GaIn6Sb7 (R3) | GAM | formation energy per atom: -0.08 eV/atom
C7Si4Ti3 (R3m) | WC | calculated band gap E_g: 0.82 eV
plumbous iodide, free-standing 2D crystal, in-plane ε_xx = ε_yy = -1% | DFT-PBEsol | ionization energy: 6.27 eV
C16H4F6P2S2 (P-1) | r²SCAN+D3(BJ) | effective mass of electrons: 3.22 mₑ
CrHf2N6Nb3 (P3m1) | PBEsol+DMFT | largest lasting magnetic moment of any d shell in the paramagnetic regime: 1.950 μ_B | maximum instantaneous local moment of a d shell: 2.480 μ_B
AlInPSb (P-4m2), same cell size and shape as GaAlPSb | DFT-PBEsol | polycrystalline shear modulus in the Voigt-Reuss-Hill approximation: 13.86 GPa | Young's modulus (Voigt–Reuss–Hill average): 39.61 GPa | elastic stiffness coefficient c11: 136.6 GPa | elastic stiffness coefficient c12: 63.94 GPa | elastic stiffness coefficient c13: 80.35 GPa
HfSn3S4Te4 (C2) | MACE-MPA-0 (machine-learned potential) | V/N: 29.4 Å³/atom
ordered Si0.5Ge0.5O2 (I-4) | DFT (r2SCAN) | median optical transition energy: 12.54 eV